Y2CoSi2 [C2/m]
functional: PBE
magnetization M: 0.00 μB/atom

Rb2Ni3PbF12 [R-3m]
functional: PBE+U
cell parameter a: 7.405 Å
unit-cell edge length c: 19.15 Å

rhombohedral BaTiO3 [R3m], -1.2% biaxial strain in the (0001) plane
functional: PBE
out-of-plane strain normal to (0001): 0.371 %

barium zirconium titanium oxide (Ba2ZrTiO6) [#123], under biaxial strain of +3% in the (100) plane
functional: PBE
computed smallest valence-to-conduction band gap at the same k-point: 2.011 eV

GeSi5N8 [Pm]
functional: PBE
heat of formation: -0.87 eV atom⁻¹

Ge3Mo2Si5Ta2 [#38]
functional: SCAN
computed energy gap: 0.00 eV

HPSr2 [#123]
functional: PBE
N(E) within ~0.2 eV of E_F: 0.047 states/eV per atom
Hill shear modulus: 26.31 GPa
polycrystalline Young's modulus (Hill): 64.40 GPa
elastic stiffness c11: 87.28 GPa
elastic stiffness c12: 30.59 GPa
elastic stiffness c13: 6.30 GPa

silver indium iron oxide (AgInFe4O8) [#216]
functional: PBEsol
remark: not the ground state; doubtful
maximum site-projected spin moment: 3.683 μB